| Formula | Symmetry | Theory | Result |
|---|---|---|---|
| MnGaAl | Amm2 | DFT (r2SCAN) | rms group velocity of electrons at the Fermi energy 3.74 10⁵ m/s; ω_p (E ∥ a) 1.97 eV; ω_p (E ∥ b) 3.27 eV; c-axis plasma frequency 3.88 eV |
| W3Al2Si4 | C2 | DFT (r2SCAN) | rms group velocity of electrons at the Fermi energy 3.29 10⁵ m/s; ω_p (E ∥ a) 2.08 eV; ω_p (E ∥ b) 2.37 eV; c-axis plasma frequency 3.68 eV |
| full-Heusler ScCo2Ge | - | DFT (r2SCAN) | rms group velocity of electrons at the Fermi energy 5.62 10⁵ m/s; ω_p (E ∥ a) 3.82 eV; ω_p (E ∥ b) 3.82 eV; c-axis plasma frequency 3.82 eV |
| LuIrCu | Imma | DFT (r2SCAN) | rms group velocity of electrons at the Fermi energy 4.50 10⁵ m/s; ω_p (E ∥ a) 4.26 eV; ω_p (E ∥ b) 3.90 eV; c-axis plasma frequency 3.88 eV |
| MnNi7 | P4/mmm | DFT (r2SCAN) | rms group velocity of electrons at the Fermi energy 3.50 10⁵ m/s; ω_p (E ∥ a) 5.67 eV; ω_p (E ∥ b) 5.67 eV; c-axis plasma frequency 5.75 eV |
| Er3NiCu2Al3 | P-62m | DFT (r2SCAN) | rms group velocity of electrons at the Fermi energy 4.17 10⁵ m/s |
| Zr2Ta4Al7 | R-3m | DFT (r2SCAN) | rms group velocity of electrons at the Fermi energy 3.23 10⁵ m/s; ω_p (E ∥ a) 3.21 eV; ω_p (E ∥ b) 3.21 eV; c-axis plasma frequency 2.83 eV |
| Ni2InGe | P21/m | DFT (r2SCAN) | rms group velocity of electrons at the Fermi energy 7.33 10⁵ m/s; ω_p (E ∥ a) 7.19 eV; ω_p (E ∥ b) 4.93 eV; c-axis plasma frequency 5.71 eV |